compound, case, functional, remark, result
the reaction AlH3(N(CH3)3)* → AlH2(N(CH3)3)* + H* on Ru(0001) precovered with 1.3 hfac per nm², "1.59 nm² cell, hfac: hexafluoroacetylacetonate", harmonic transition-state theory on optB88-vdW//rev-vdW-DF2, "the same calculation in rev-vdW-DF2 missed its lab check on clean surfaces' barriers; it may split as it lands; may be too fast, as any rise to the separated fragments isn't counted", base-10 logarithm of the forward reaction rate constant in s⁻¹ at 200 °C 12.8; base-10 logarithm of the forward reaction rate constant in s⁻¹ at 300 °C 12.9; base-10 logarithm of the forward reaction rate constant in s⁻¹ at 400 °C 13.0
"loss of one H atom from adsorbed H2O to the Ir(211) surface, leaving OH* and H*, at a CH2CHCH2 precoverage of 1.8 per nm²", 1.09 nm² cell, harmonic transition-state theory on RPBE//rev-vdW-DF2, -, "base-10 logarithm of the forward reaction rate constant in s⁻¹ at 200 °C 9.4; base-10 logarithm of the forward reaction rate constant in s⁻¹ at 300 °C 10.0; base-10 logarithm of the forward reaction rate constant in s⁻¹ at 400 °C 10.4; log10 of the reverse rate constant in s⁻¹ at 300 °C, per site at unit coverages 3.7"